Computed values

compound	space group	functional	electric field gradient Vzz at Li [×10²¹ V/m²]	(Vxx − Vyy)/Vzz at the Li site	absolute value of eQV_zz/h at the lithium nucleus [MHz]	position of the highest-frequency peak in the lithium NQR spectrum [MHz]	electric field gradient Vzz at Ga [×10²¹ V/m²]	(Vxx − Vyy)/Vzz at the Ga site
LiGa4AlTe8	P-42m	r2SCAN+rVV10	-0.057	0.00	0.055	0.028	-3.79	0.77